| compound | space group | system | method | remark | result |
|---|---|---|---|---|---|
| reaction intermediate for Si–O bond cleavage by OH⁻ in the SiO$_{2}$ cluster model Si(OSiH$_{3}$)F$_{2}$-OSiH$_{3}$ in aqueous solution | - | 2 further explicit waters, etchant at 1 mol/L, associative path; at this point: adduct | ωB97M-V/SMD//B3LYP-D4 | - | Si–O(leaving group) Wiberg bond index 0.64; IAO partial charge of the central Si 1.94 e; IAO charge on the leaving O -1.01 e |
| second intermediate in the aqueous cleavage of the Si-H bond of Si(OSiH3)(SiH3)2-H (a cluster model of silicon's native oxide) by OH⁻ with N(CH3)4⁺ | - | 3 further explicit waters, etchant at 1 mol/L, its parts already together, associative path; at this point: with the bond broken and a new group on the center | B3LYP-D4/C-PCM | - | Si-H bond distance (bond to the leaving group) 3.467 Å |
| Mg substituting for Hf at the 180° domain wall on (100) in ferroelectric orthorhombic (Pca2_1) HfO$_{2}$ | - | tetragonal order parameter of equal sign on both sides, polar layers in registry, charge q = -2, defect at (0, 0, 0) referred to the nonpolar parent cell, 51 Å² of wall per defect | LDA on r²SCAN+rVV10 geometries | not checked against measurements; the fixed cell favours places midway through a step; uncorrected for its images' field, which can attract the wall | binding energy of the defect to the domain wall, positive for attraction 0.030 eV |
| densified SiO$_{2}$ glass | - | reaction Si-O + HCl → Si-Cl + H-O of one molecule with one Si-O bond, one scissile bond of 1.64 Å selected for a low-lying transition state, with 4 O around the target Si and 2 Si around the leaving O, whose other bond is at 133° to it | PBE0-D3(BJ) on r²SCAN+rVV10 geometries | not checked against measurements; the glass is a bond-switching model | energy of the unreacted molecule adjacent to the bond vs. the isolated molecule and guest-free glass 0.06 eV |
| amorphous In-Ga oxide (In:Ga = 2:1) | - | O atom (bonded to 3 In at 2.06 to 2.08 Å), defect-free, quenched sample 7 | DFT-r2SCAN | such values missed their lab check; a learned potential made the glass | ¹⁷O quadrupolar coupling constant C_Q 5.70 MHz; electric field gradient asymmetry parameter 0.27 |
| Si-Ge bond breaking by NH$_{2}$O⁻(aq) in SiGe modeled as a SiH$_{2}$(GeH$_{3}$)-GeH$_{3}$ cluster | - | 3 additional explicit water molecules, 1 M etchant, associative mechanism | ωB97M-V/C-PCM//B3LYP-D4 | this method missed its lab check; no saddle was found, so a constrained structure stands in for it; in ωB97M-V/SMD it lies below a neighboring minimum, so is no barrier from that side | G$_{rel}$(TS2) at 25 °C (Si–Ge bond rupture, isolated reactants = 0) -1.7 kJ/mol |
| SrZrO$_{3}$ (perovskite, 8 f.u.) with Ga-for-Zr substitution (×1) and interstitial H (×1) | - | most favorable arrangement found, cell and ions relaxed, space group P1, referred to pseudo-cubic axes a ≤ b ≤ c | DFT (LDA) | the same calculation in r2SCAN+rVV10 missed its lab check; the cell is polar, so this may be a frozen ferroelectric's response | a-axis soft-mode frequency 203 cm^-1; soft-mode frequency (E ∥ b) 233 cm^-1; soft-mode frequency along the c axis 208 cm^-1; soft-mode dielectric strength normalised to the sum over all polar phonons (E ∥ a) 0.10; soft-mode fraction of the ionic dielectric constant along b 0.12; fractional soft-mode contribution to ε$_{ion}$ along c 0.15 |
| wurtzite AlN | - | C–Ti defect pair (C$_{N}$–Ti$_{Al}$), q = 0 | DFT-r2SCAN | such values missed their lab check | N 1s ΔBE (initial state, defective minus perfect crystal, 3-atom average at 2.4 Å from the defect center) 0.26 eV; N 1s ΔBE (initial state, defective minus perfect crystal, 3-atom average at 3.9 Å from the defect center) -0.10 eV; initial-state ΔBE(N 1s) vs. defect-free crystal (single atom at r = 4.0 Å from defect center) 0.23 eV |
| hafnium zirconium oxide (HfZrO$_{4}$) | Pc | Ta on the Hf site, spin-1/2 center of approximate C1 symmetry in the -2 charge state, polar o-phase, Hf and Zr ordered on alternate (001) planes | r²SCAN on HSE06 geometries | this charge is never the stable one | total spin population on the Hf atoms 0.11 electrons; total spin population on the O atoms 0.26 electrons; total spin population on the Ta atoms 0.57 electrons; total spin population on the Zr atoms 0.06 electrons |
| reaction Co(iPr-dad)2(g) + 2 SiH3CH3(g) → CoSi2(s) + 2 CH3CCH(g) + 4 C2H4(g) + 4 HCN(g) + 8 H2(g) | - | iPr-dad: 1,4-diisopropyl-1,4-diazabutadiene | optB88-vdW//rev-vdW-DF2 | this method missed its lab check, putting depositions too far uphill | ZPE-uncorrected reaction energy (electronic energies only) 13.61 eV; reaction free energy at 200 °C with each gas at 1 bar 1.27 eV; reaction free energy at 300 °C with each gas at 1 bar -0.90 eV; reaction free energy at 400 °C with each gas at 1 bar -3.07 eV |
| bare β-Si3N4(10-10) | - | O atom (in C5H7O2; bonded to C, and to Si of the surface; one of 2 alike) of reacted acetylacetone (enol) (split into C5H7O2 (on Si) and H (on N)), coverage 0.76 per nm² | PBEsol ΔSCF on r²SCAN+rVV10 geometries | its lab check passed, but had no case like this; other products may be lower; less sure, as electrons probably drifted into a level that the hole pulls down | O 1s BE (vs. E$_{vac}$ of the adsorbate-free surface, one-point calibration to experiment) 538.93 eV |
| atomic hydrogen on the aluminum/nickel-terminated NiAl(110) surface precovered with oxygen at 6.4 atoms/nm² | - | simulation cell of 0.94 nm² in the surface plane | r²SCAN+rVV10//rev-vdW-DF2 | the same calculation in rev-vdW-DF2 missed its lab check on clean surfaces; the search may have missed a lower arrangement of the layer | formation energy w.r.t. H$_{2}$ gas -0.49 eV; coverage-induced change in adsorption energy from the clean surface (positive if weaker) -0.04 eV |
| (0001) face of hexagonal-phase La$_{2}$O$_{3}$ after hydroxylation, with OH at an areal density of 10.0 nm⁻² | - | surface O atom (bonded to O and 3 La; 2.7 Å below the adsorbate-free surface's top heavy atom) beside reacted XeF2 (split into Xe (with no bond to the surface) and 2 × F (on La)), surface coverage 0.83 nm⁻² | r²SCAN on r²SCAN+rVV10 geometries | one of several forms of this termination; the surface is metastable, as it has a lower form; other products may be lower | Bader charge on O in the ground state -0.72 e |
| In-Ga-Zn oxide (amorphous, 1:3:6 metal atomic ratio) | - | O atom (bonded to 1 Ga and 3 Zn at 1.84 to 2.12 Å), quenched structure 7, no defects | DFT-r2SCAN | such values missed their lab check; a learned potential made the glass | ¹⁷O quadrupolar coupling constant C_Q -2.22 MHz; electric field gradient asymmetry parameter 0.78 |
| InAlP$_{2}$ (P-4m2) with 6.25% Te substitution for P (1.4×10²¹ cm⁻³) | - | chemically ordered alloy, periodic neutral impurities, r2SCAN lattice of the undoped host | DFT-r2SCAN | not checked against measurements; rough, as the carriers share unlike valleys | ⟨Δa/a⟩ expected on full cell relaxation 0.671 %; lattice strain Δc/c₀ at zero stress 1.163 %; linear strain transverse to c on releasing the cell constraint 0.425 %; fractional lattice constant change divided by dopant number density 4.93 Å^3; theoretical lattice-strain component of ΔE$_{g}$ upon doping 0.010 eV |
| titanium nitride (TiN) | Fm-3m | ordered alloy formed by replacing 1 out of every 8 Ti atoms with Ir, neutral Ti7IrN8 cell of symmetry Fm-3m, in tension along [100], other stresses relaxed | DFT-r2SCAN | - | lateral strain normal to both the tensile axis and [010] at 12.5% elongation -2.8 %; lateral strain normal to both the tensile axis and [010] at 15% elongation -3.1 %; lateral strain normal to both the tensile axis and [010] at 17.5% elongation -3.3 %; lateral strain normal to both the tensile axis and [010] at 20% elongation -3.5 %; lateral strain normal to both the tensile axis and [010] at 22.5% elongation -3.8 %; lateral strain normal to both the tensile axis and [010] at 25% elongation -4.0 % |
| 5-atom cobalt nucleus on the clean monoclinic WO$_{3}$(001) surface | - | not reacted with the substrate | r²SCAN+rVV10 | this method missed its lab check; an atom lies within the surface; the flat form isn't level | energy of the heaped or upright form relative to the flat-lying form -0.14 eV |
| clean m-ZrO$_{2}$(-111) | - | C atom (bonded to 3 H and C) of intact adsorbed BuSH, surface coverage 0.75 nm⁻² | r²SCAN ΔSCF on r²SCAN+rVV10 geometries | not checked against measurements; at best metastable, as a reacted form is lower | core-level C 1s binding-energy shift (relative to C bonded to 3 H and C in gaseous BuSH) -0.94 eV; initial-state part of the C 1s shift (relative to C bonded to 3 H and C in gaseous BuSH) 0.01 eV; final-state (screening) part of the C 1s shift (relative to C bonded to 3 H and C in gaseous BuSH) -0.95 eV |
| reaction Rh(C2H4)2(Cp)* → Rh(C2H4)2* + (Cp)* on Rh(211) precovered with 7.3 CO per nm² | - | simulation cell of 1.78 nm² in the surface plane | RPBE//rev-vdW-DF2 | an adsorbate's ring lies on the surface, and has nearly left its metal; an adsorbed state may be short-lived; only an estimate, as no saddle converged; the reactant is unbound in this method, so this means little | forward barrier E$_{a}$,fwd, referenced to the adsorbed reactant 0.04 eV |
| Ta-Al compound TaAl$_{3}$ | I4/mmm | D022, uniaxial [100] tension under a fixed hydrostatic tension of 2 GPa, all other stress components relaxed, stress and strain taken as increments from the hydrostatic state | DFT-r2SCAN | - | true stress in tension at 1% strain 2.18 GPa; true stress in tension at 2.5% strain 5.39 GPa; true stress in tension at 5% strain 10.5 GPa; true stress in tension at 7.5% strain 15.0 GPa; true stress in tension at 10% strain 18.7 GPa; true stress in tension at 12.5% strain 21.5 GPa |
| the reaction CCCC(CF2)O* → CCCC(CF)O* + F* on Al/Cu-terminated η2-CuAl(001) (axes b < c < a) | - | - | harmonic transition-state theory on optB88-vdW//rev-vdW-DF2 | the same calculation in rev-vdW-DF2 missed its lab check on barriers; the surface itself rearranges; the saddle has no imaginary mode on a rigid slab; the saddle is mainly another motion than the bond's breaking | log10 of the site-normalized backward rate constant in s⁻¹ at unit coverages, 300 °C -6.4 |
| cubic Sc$_{2}$O$_{3}$ | Ia-3 | Be on the Sc site, Wyckoff 24d, CN = 6 (O), d$_{avg}$ = 2.12 Å, optimal growth conditions for incorporation, μ_Be = μ_Be(element) + (-4.85 eV), μ_Sc = μ_Sc(element) + (-8.01 eV) | r²SCAN with HSE06 band edges | not checked against measurements | formation energy (charge +3, Fermi level at VBM) 0.71 eV; formation energy (charge +2, Fermi level at VBM) 1.35 eV; formation energy (charge +1, Fermi level at VBM) 2.18 eV; formation energy (charge -1, Fermi level at VBM) 4.59 eV; midgap formation energy 1.74 eV |
| stibnite Sb2S3 | Pnma | N on S's site, on the 4c site with 3 Sb neighbours at a mean 2.75 Å | r²SCAN+rVV10 | - | shortest N–S separation, defect charge +5 1.54 Å; off-centre displacement of the N atom at charge +5 0.61 Å; shortest N–S separation, defect charge +4 1.57 Å; off-centre displacement of the N atom at charge +4 0.51 Å; shortest N–Sb separation, defect charge -1 2.11 Å; off-centre displacement of the N atom at charge -1 0.74 Å |
| amorphous In-Ga oxide (In:Ga = 1:5) | - | O atom (bonded to 1 In and 2 Ga; 3.76 Å from the defect) at interstitial H (charge +1; as a hydroxyl; nearest metals Ga at 2.4 Å, Ga at 2.5 Å, In at 2.5 Å, Ga at 2.7 Å and Ga at 3.3 Å) | DFT-r2SCAN | not checked against measurements; a learned potential made the glass; without the cell's charged background, about 0.2 eV higher per unit of positive charge; with the core hole its sign may differ | initial-state O 1s core-level binding energy shift relative to the O average in the defect-free film -0.08 eV; O 1s binding energy shift in the initial-state approximation, relative to the same atom without the defect -0.05 eV |
| amorphous phase of Mo$_{36}$Si$_{54}$N$_{10}$ | - | generated by melt quenching | LDA on PBEsol geometries | a learned potential made the glass | N(E$_{F}$) 0.43 states/(eV atom) |
| oxygen loss from adsorbed HCOOH (HCOOH* → CHOH* + O*) on the Ru(0001) slab carrying 1.9 preadsorbed C5H4Me groups per nm² | - | simulation cell of 1.59 nm² in the surface plane | harmonic transition-state theory on RPBE//rev-vdW-DF2 | an adsorbed state may be short-lived | log10 of the site-normalized backward rate constant in s⁻¹ at unit coverages, 300 °C 3.3 |
| C | Fd-3m | interstitial Ar, neutral, 1e20 defects/cm³ | HSE06 (partly with r²SCAN force constants) + T-matrix and Boltzmann transport | the same calculation in r2SCAN missed its lab check; from a small supercell, whose images affect the defect strongly | average inverse phonon lifetime due to defects at 4 THz 0.71 ns⁻¹; average inverse phonon lifetime due to defects at 6 THz 6.8 ns⁻¹; average inverse phonon lifetime due to defects at 8 THz 220 ns⁻¹; average inverse phonon lifetime due to defects at 12 THz 120 ns⁻¹; average inverse phonon lifetime due to defects at 16 THz 150 ns⁻¹; average inverse phonon lifetime due to defects at 24 THz 130 ns⁻¹ |
| In-Ga-Zn oxide (amorphous, 3:2:1 metal atomic ratio) | - | O atom (bonded to 3 In; 3.18 Å from the defect) at an O vacancy (charge 0; the missing O was bonded to 2 In, 1 Ga and 1 Zn; nearest metals In at 1.7 Å, Ga at 1.8 Å, Zn at 2.2 Å, In at 2.4 Å and In at 3.4 Å) | HSE06 on r²SCAN geometries | such values missed their lab check; a learned potential made the glass | ¹⁷O quadrupolar coupling constant C_Q 6.14 MHz |
| Si(111)–CH$_{3}$ (one Si–CH$_{3}$ bond on each surface Si) | - | O atom (in N2O; bonded to N, and to Si of the surface) of reacted N2O (turned into CH3N2O (with CH3 from the slab, on Si)), surface coverage 0.87 nm⁻² | PBEsol ΔSCF on r²SCAN+rVV10 geometries | not checked against measurements; other products may be lower | O 1s binding energy shift relative to O bonded to N in gas-phase N$_{2}$O -5.67 eV |
| cubic InP | F-43m | P self-interstitial, μ$_{tot}$(q = +3) = 0 μB, μ$_{tot}$(q = +2) = 1 μB | HISS + one-dimensional multiphonon theory with HSE06 coupling | one charge is never the lowest (negative U); one vibration describes it poorly; such values missed their lab check badly, and real capture can be far faster | direct NMP hole capture cross section, 300 K, charge state +2 1.8e-17 cm² |
| α-Al$_{2}$O$_{3}$ | R-3c | Zr on the Al site, μ$_{tot}$(q = +1) = 0 μB, μ$_{tot}$(q = 0) = 1 μB | DFT-r2SCAN | such values missed their lab check | PL FWHM (0 K, hole capture, initial charge 0) 0.72 eV |
| hexagonal BN | - | Mg–O defect pair (Mg$_{B}$–O$_{N}$), at the measured lattice, charge 0, atom: Mg with 3 N at 1.88 to 2.18 Å and 1 O at 1.92 Å, part of the defect | r²SCAN ΔSCF | such values missed their lab check, which had only other elements; the frozen core may make Mg's shifts 10 to 20% too large | ΔE$_{B}$(Mg 2p) relative to Mg_B (q = -1) 1.97 eV; initial-state Mg 2p binding-energy shift with respect to the Mg_B defect with charge -1 1.85 eV; core-hole screening contribution to the Mg 2p binding-energy shift with respect to substitutional Mg_B with charge -1 0.12 eV |